GdNiAl4 [Cmcm]
functional: DFT (r2SCAN)
electronic density of states at the Fermi level N(EF): 0.32 per eV per atom